formula; symmetry; case; method; calculated widest gap near the Fermi level [eV]; calculated gap between filled and empty levels [eV]
V₃NbO₁₀; Pm; tantalum substitutional on vanadium (site 1 of 3), x_Ta = 16.7%; vdW-DF3-opt2; 1.716; 1.716